We ran DFT-PBEsol on Ge1 O1 P2 Ti1 (Cc) and found that its Poisson's ratio νH in the Hill approximation is 0.148, its aggregate compressional wave velocity VP is 3.317 km s⁻¹, its S-wave velocity of the polycrystalline material is 2.132 km s⁻¹ and its elastic Debye temperature θD is 261.2 K.